Formula & Space group & Theory & Result \\
\hline
AlZr4N2S & #187 & r2SCAN meta-GGA & imaginary part of the interband dielectric function at 3 eV 13; imaginary part of the interband dielectric function at 5 eV 5.7 \\
RbMn3O8 & C2/m & r2SCAN+U & calculated band gap E_g 0.09 eV \\